crystal  symmetry  method  calculated VBM–CBM gap [eV]
TlMg3Zn8Te12  P1  HSEsol  0.79
Ti₂₀Si₅B₃₂  P6̄2m  DFT (r2SCAN)  0.00
Cs₂BiF₇  Fmm2  r2SCAN+rVV10  2.85
ThMgAl₄₄Si₁₄  P4  DFT (r2SCAN)  0.00